1. 4H-silicon carbide [P6$_{3}$mc], substitutional gold on the silicon site, 4H polytype, charge 0, spin 3/2, on the hexagonal site of Si, about C3v symmetry, nucleus: C with 3 Si at 1.85 Å and 1 Au at 2.13 Å, 2.13 Å from the atom with the most spin: PBEsol on HSE06 geometries isotropic ¹³C hyperfine coupling constant 10.3 MHz, ¹³C anisotropic hyperfine parameter b (A∥ = a + 2b) 8.51 MHz, spin density integrated over the atom's Voronoi cell 0.330 electrons
2. diamond (carbon), beryllium substitutional neighboring a sulfur substitutional, charge -1, spin 1/2, about Cs symmetry, nucleus: C with 4 C at 1.51 to 1.56 Å, 2.96 Å from the atom with the most spin, mean of 2 alike: r2SCAN on HSE06 geometries (remark: in a test radical the isotropic part was over 25% off the all-electron value) isotropic ¹³C hyperfine coupling constant 31.2 MHz, ¹³C anisotropic hyperfine parameter b (A∥ = a + 2b) 0.80 MHz